Computed values

Task: estimate the rev-vdW-DF2 result for the band of the umbrella of CH3 bonded to Si (3 modes per cell) at the reacting site after the step SiMe3(NMe2) → SiMe3* + NMe2* on clean low-quartz SiO2(0001) terminated by siloxane bridges (1.4 nm² cell) (remark: not checked against measurements; the product may have lower forms).
Answer: infrared intensity (per cell, field normal to the surface) 15 km/mol

Q: What does DFT (PBEsol) give for the band of the skeletal bend at Mo bonded to four O (mixed with the motion of the slab's own bonds; one mode per cell) at the reacting site after the step O-H* + O-MoO2Cl* → (O)2MoO2* + HCl (earlier: MoO2Cl2 binds at O-H and loses Cl as HCl) on (2×1)-reconstructed Si(100) surface with each dimer capped by one OH and one H and all OH on the same side of the row (1.2 nm² cell) (remark: not checked against measurements; the product may have lower forms; less sure, as it couples to atoms that were held)?
A: The infrared intensity (per cell, field normal to the surface) is 0.0 km/mol.

Task: estimate the rev-vdW-DF2 result for the band of the N-H stretch of NH bonded to two Si (one mode per cell) at the reacting site after the step N-H* + HfCl4 → N-HfCl3* + HCl on β-Si3N4(0001) with surface densities of 6.0 nm⁻² for NH2 and 6.0 nm⁻² for NH (1.5 nm² cell) (remark: not checked against measurements; the product may have lower forms).
Answer: infrared intensity (per cell, field normal to the surface) 2.1 km/mol

Task: estimate the rev-vdW-DF2 result for the band of the O-H stretch of OH bonded to Ga (one mode per cell) at the reacting site after the step O-AlCl2* + H2O → O-AlCl(OH)* + HCl (earlier: AlCl3 monomer binds at O-H and loses Cl as HCl) on amorphous InGaZnO4 surface carrying 6.9 × 10¹⁴ OH/cm² (1.2 nm² cell) (remark: not checked against measurements; one small patch, and a learned potential made the glass; the product may have lower forms).
Answer: infrared intensity (per cell, field normal to the surface) 9.7 km/mol

Task: estimate the r2SCAN+rVV10 result for the band of the rock of CH3 bonded to Si (the higher in wavenumber of 2 such; 3 modes per cell) at the reacting site after the step O-H* + SiMe3(NMe2) → O-SiMe3* + HNMe2 on hydroxylated m-HfO2(-111) (2.3 terminal OH and 2.3 μ-OH per nm²) (1.3 nm² cell) (remark: not checked against measurements; the product may have lower forms).
Answer: infrared intensity (per cell, field normal to the surface) 0.5 km/mol

Task: estimate the DFT (PBEsol) result for the band of the Ru-S stretch of S bonded to C and three Ru (the lower in wavenumber of 2 such; one mode per cell) at the reacting site after the step EtSH → SEt* + H* (EtSH dissociates at a bond to H) on Ru(0001) with no preadsorbed species (1.0 nm² cell) (remark: not checked against measurements; the product may have lower forms).
Answer: infrared intensity (per cell, field normal to the surface) 0.1 km/mol

Task: estimate the r2SCAN+rVV10 result for the band of the bend of OH bonded to two Al (mixed with the Si-O stretch of O bonded to two Al and Si; the 2nd highest in wavenumber of 3 such; one mode per cell) at the reacting site before the step O-SiMe3* + AlMe3 → O-AlMe2* + SiMe4 (earlier: SiMe3(NMe2) binds at O-H and loses NMe2 as HNMe2) on (0001)-oriented α-Al2O3 with a hydroxylated surface (15.3 bridging OH sites/nm²) (1.4 nm² cell) (remark: not checked against measurements).
Answer: infrared intensity (per cell, field normal to the surface) 38 km/mol

Q: What does r2SCAN+rVV10 give for the band of the Si-H stretch of SiH bonded to Cl and two Ge (one mode per cell) at the reacting site before the step Cl* + H* → HCl(g) (with both atoms from the first of two neighbouring top atoms that aren't dimerised (SiH-Cl and SiH-H); each site atom also has an outer H) on otherwise H-covered Ge(001)-2×1, with its top layer of Si (2.6 nm² cell) (remark: not checked against measurements)?
A: The infrared intensity (per cell, field normal to the surface) is 0.1 km/mol.